Computed values

Compound, Symmetry, Functional, Remark, Result
CoMnNi2Pd2, "P2/m, #10", PET-OMat-S (machine-learned potential), without LO-TO splitting, ω_max(Γ) 266 cm⁻¹
CSe2, "Pa-3, #205", hybrid DFT (HSE06), doubtful: it includes the strain energy of another functional's geometry, enthalpy of formation 1.78 eV atom⁻¹